{"formula": "Ba4Mn3NiAs4N2", "sg": "P1", "xc": "r²SCAN", "remark": "doubtful", "mean distance from Mn to its nearest neighbour [Å]": 1.899}